Calculated properties

## MnCo3 [R-3m]
phonons alone in PBEsol, with the spins held in order, at 300 K results
electron MFP for e-ph scattering ℓ_e-ph(300 K): 9.6 nm
intrinsic (phonon-limited) resistivity ρ at 300 K: 12.90 μΩ-cm

## Hf2Co17 [R-3m, #166]
phonons alone in PBEsol, with the spins held in order, at 300 K results
electron MFP for e-ph scattering ℓ_e-ph(300 K): 17.6 nm
intrinsic (phonon-limited) resistivity ρ at 300 K: 18.54 μΩ-cm

## Co12Pt17 [I-43m, #217]
phonons alone in PBEsol, with the spins held in order, at 300 K results
electron MFP for e-ph scattering ℓ_e-ph(300 K): 12.0 nm
intrinsic (phonon-limited) resistivity ρ at 300 K: 27.85 μΩ-cm

## Fe4CoGe2 [R-3m, #166]
phonons alone in PBEsol, with the spins held in order, at 300 K results
electron MFP for e-ph scattering ℓ_e-ph(300 K): 6.5 nm
intrinsic (phonon-limited) resistivity ρ at 300 K: 19.89 μΩ-cm

## Co4Ni4Pd [I4/mmm, #139]
phonons alone in PBEsol, with the spins held in order, at 300 K results
electron MFP for e-ph scattering ℓ_e-ph(300 K): 66.1 nm
intrinsic (phonon-limited) resistivity ρ at 300 K: 2.31 μΩ-cm

## FeNi8 [C2/m, #12]
phonons alone in PBEsol, with the spins held in order, at 300 K results
electron MFP for e-ph scattering ℓ_e-ph(300 K): 72.6 nm
intrinsic (phonon-limited) resistivity ρ at 300 K: 1.95 μΩ-cm

## FeCoNi2 [I4/mmm, #139]
phonons alone in PBEsol, with the spins held in order, at 300 K results
electron MFP for e-ph scattering ℓ_e-ph(300 K): 70.0 nm
intrinsic (phonon-limited) resistivity ρ at 300 K: 1.98 μΩ-cm

## Mn3CoB4 [Amm2, #38]
phonons alone in PBEsol, with the spins held in order, at 300 K results
electron MFP for e-ph scattering ℓ_e-ph(300 K): 3.4 nm
intrinsic (phonon-limited) resistivity ρ at 300 K: 44.39 μΩ-cm

## Fe8Co7Ni [R3m, #160]
phonons alone in PBEsol, with the spins held in order, at 300 K results
electron MFP for e-ph scattering ℓ_e-ph(300 K): 51.0 nm
intrinsic (phonon-limited) resistivity ρ at 300 K: 3.03 μΩ-cm

## Fe11Co5 [P4/mmm, #123]
phonons alone in PBEsol, with the spins held in order, at 300 K results
electron MFP for e-ph scattering ℓ_e-ph(300 K): 40.0 nm
intrinsic (phonon-limited) resistivity ρ at 300 K: 3.79 μΩ-cm

## Fe5Co4Al [P4/mmm, #123]
phonons alone in PBEsol, with the spins held in order, at 300 K results
electron MFP for e-ph scattering ℓ_e-ph(300 K): 32.7 nm
intrinsic (phonon-limited) resistivity ρ at 300 K: 5.17 μΩ-cm

## HoMn6Ge6 [P6/mmm, #191]
phonons alone in PBEsol, with the spins held in order, at 300 K results
electron MFP for e-ph scattering ℓ_e-ph(300 K): 9.0 nm
intrinsic (phonon-limited) resistivity ρ at 300 K: 72.08 μΩ-cm

## Li3Mn5Ni5Ge5 [I-4m2]
phonons alone in PBEsol, with the spins held in order, at 300 K results
electron MFP for e-ph scattering ℓ_e-ph(300 K): 12.3 nm
intrinsic (phonon-limited) resistivity ρ at 300 K: 13.66 μΩ-cm

## CaCo2As2 [I4/mmm, #139]
phonons alone in PBEsol, with the spins held in order, at 300 K results
electron MFP for e-ph scattering ℓ_e-ph(300 K): 6.5 nm
intrinsic (phonon-limited) resistivity ρ at 300 K: 24.42 μΩ-cm

## Fe2CoAl [Immm, #71]
phonons alone in PBEsol, with the spins held in order, at 300 K results
electron MFP for e-ph scattering ℓ_e-ph(300 K): 10.8 nm
intrinsic (phonon-limited) resistivity ρ at 300 K: 10.82 μΩ-cm

## Ni8Pt [I4/mmm, #139]
phonons alone in PBEsol, with the spins held in order, at 300 K results
electron MFP for e-ph scattering ℓ_e-ph(300 K): 53.5 nm
intrinsic (phonon-limited) resistivity ρ at 300 K: 2.58 μΩ-cm